Computed values

Task: estimate the r2SCAN+rVV10 result for a single molybdenum adatom on Co(0001) whose surface layer is a quarter W (remark: not checked against measurements; the added element's arrangement is assumed).
Answer: adatom migration barrier for hopping in the most favorable direction 0.296 eV

Q: What does PBE0-D3(BJ) give for gaseous Cr(CO)5(N2)?
A: The electric dipole moment is 1.18 D, the E_HOMO is -7.15 eV, the calculated H-L gap is 5.40 eV, the ZPE correction to the electronic energy is 136.0 kJ/mol, the S° at T = 298 K is 473 J/(mol K) and the harmonic frequency of the strongest IR band is 2092 cm^-1.

Q: What does B3LYP-D4/C-PCM with no outer waters give for aqueous-phase [Ni(HS)(H₂O)₅]+ (octahedral, triplet; ligand, in any protonation state: sulfide)?
A: The bond length from Ni to HS is 2.379 Å, the shortest Ni–Ow bond distance is 2.113 Å and the longest Ni–water bond distance is 2.144 Å.

Q: What does HSE06-D3(BJ)//r2SCAN+rVV10 give for the reaction Si* + F* + Htfac(g) → Si(tfac)* + HF(g) (tfac = trifluoroacetylacetonate) at a top Si atom (originally bonded to 3 O and 1 F) on α-cristobalite SiO2(101) with 4.9 F per nm² (1.63 nm² cell) (remark: not checked against measurements)?
A: The ligand-uptake reaction energy is 0.61 eV.

Task: estimate the PBE0-D3(BJ)//ωB97X-D3(BJ) result for gaseous YHCl2 (name: dichlorohydridoyttrium) (remark: not checked against measurements).
Answer: vertical IP 9.98 eV, first adiabatic ionization energy 9.25 eV, vertical electron affinity 1.21 eV, electron affinity (adiabatic) 1.32 eV and first VDE of the corresponding monoanion 1.48 eV

Task: estimate the rev-vdW-DF2 result for NiCl on the Al/Ni-terminated (110) surface of NiAl at an initial Al(CH₃) coverage of 7.5 nm⁻² (periodic surface cell of 0.94 square nanometres) (remark: this method missed its lab check on clean surfaces; the layer rearranges into a higher form than its reference, and a lower one may exist; an adsorbed state may be short-lived).
Answer: formation energy relative to Ni(s), HCl(g) and H₂(g) -0.39 eV and E_ads − E_ads(clean surface), positive if weaker 0.09 eV

Q: What does detailed balance with unit sticking on optB88-vdW//rev-vdW-DF2 give for Ni(CH₂CHCH₂)₂ adspecies on the Si termination of NiSi₂(111) (remark: the same calculation in rev-vdW-DF2 missed its lab check on binding energies)?
A: The log₁₀ of the desorption rate coefficient in s⁻¹ at 200 °C is -12.9, the log₁₀ of the desorption rate coefficient in s⁻¹ at 300 °C is -7.6 and the log₁₀ of the desorption rate coefficient in s⁻¹ at 400 °C is -3.8.

Task: estimate the ωB97M(2)//PBE0-D3(BJ) result for the gas-phase reaction TiCp2(NMe2)2 → TiCp2H(NMe2) + MeN=CH2 (remark: not checked against measurements).
Answer: single-step enthalpy barrier at 298 K 200.0 kJ/mol